Computed values

Formula, Symmetry, System, Functional, Remark, Result
corundum (aluminum(III) oxide), -, "Cl_O–F_O pair, charge -1, spin 1/2, about C1 symmetry, nucleus: O with 4 Al at 1.83 to 2.14 Å, 3.34 Å from the atom with the most spin", r2SCAN on HSE06 geometries, this charge is never the stable one; in a test radical the isotropic part was over 25% off the all-electron value, Fermi contact hyperfine coupling a_iso of ¹⁷O -41.2 MHz; ¹⁷O dipolar hyperfine coupling T (A∥ = a_iso + 2T) -4.02 MHz
hafnium(IV) oxide, "Pca2_1, #29", "N_O–N_O pair, charge +3, spin 1/2, on the O site with 3 Hf at a mean 2.10 Å and the O site with 4 Hf at a mean 2.18 Å, about C1 symmetry, nucleus: O with 3 Hf at 1.96 to 2.12 Å, 3.06 Å from the atom with the most spin", hybrid DFT (HSE06), the electron may be partly the host's own, Fermi contact hyperfine coupling a_iso of ¹⁷O -2.00 MHz; ¹⁷O dipolar hyperfine coupling T (A∥ = a_iso + 2T) -3.81 MHz; Voronoi spin population of the atom 0.024 electrons; p-orbital spin population in the atom's PAW sphere 0.018 electrons
ordered Hf0.5Zr0.5O2, "Pc, #7", "Mg_Hf–Si_Hf pair, polar orthorhombic phase, Hf and Zr in alternate (001) planes, charge -1, spin 1/2, about C1 symmetry, nucleus: O with 1 Hf at 2.04 Å, 1 Zr at 2.15 Å and 1 O at 2.34 Å, with the most spin", PBEsol on HSE06 geometries, this charge is never the stable one, Fermi contact hyperfine coupling a_iso of ¹⁷O -23.2 MHz; ¹⁷O dipolar hyperfine coupling T (A∥ = a_iso + 2T) -89.6 MHz; CQ(¹⁷O) -9.09 MHz; Voronoi spin population of the atom 0.589 electrons
monoclinic zirconium(IV) oxide, -, "Ru_Zr, charge +2, spin 1, about C1 symmetry, nucleus: O with 1 Ru at 1.90 Å and 2 Zr at 2.21 to 2.22 Å, 1.9 Å from the atom with the most spin", PBEsol on HSE06 geometries, the ground state is unsure, Fermi contact hyperfine coupling a_iso of ¹⁷O -3.63 MHz; ¹⁷O dipolar hyperfine coupling T (A∥ = a_iso + 2T) -12.3 MHz; CQ(¹⁷O) -5.77 MHz; Voronoi spin population of the atom 0.231 electrons